Computed values

Rh₅AuIn₄ (P4/mmm, #123) by DFT (r2SCAN) → elastic constant C11 227 GPa, elastic constant C12 148 GPa, elastic constant C13 149 GPa, elastic constant C33 230 GPa, elastic constant C44 91.4 GPa, elastic constant C66 94.9 GPa